DFT results

Crystal, Symmetry, System, Method, Remark, Result
ordered Cd₀.₅Zn₀.₅Se(11-20) slab, R3m, 6.1 Å thick film, HSE06@PBE, -, ionization energy 6.20 eV
Co, Fm-3m, "(111) surface, 12.0 Å film", revPBE, -, DOS within ~0.2 eV of EF 0.899 states/eV per atom; spin polarization near the Fermi level -67.34 %; maximum site-projected spin moment 1.700 Bohr magnetons
ScGaO₃(11-20) slab, R3c, 7.8 Å thick film, PBE, -, surface energy γ 1.26 J/m²
In₂AlP₂Sb(0 1 0) slab, Imm2, 4.3 Å thick film, HSE06, -, ionization energy 4.89 eV
ordered Sn₀.₅Ge₀.₅O₂, Pmn2₁, "Bi-for-Sn substitution (Bi(Sn)), 1 of 4 replaced", PBE, doubtful, total magnetic moment per cell 0.125 Bohr magnetons; maximum site-projected spin moment 0.026 Bohr magnetons
ZrPtSi(0 0 1) slab, Pnma, 11.3 Å thick film, PBEsol, -, work function 3.92 eV
B3Al2As5, C2, "(100) surface, 8.2 Å film", HSE06@PBE, -, calculated E_gap 1.25 eV
MgCd₃ZnTe₅, R3m, -, PBEsol, -, direction-averaged hole mass mh (harmonic mean) 0.193 mₑ; Hill-averaged shear modulus GH 14.59 GPa; polycrystalline Young's modulus (Hill) 39.19 GPa; C11 64.26 GPa; C12 31.30 GPa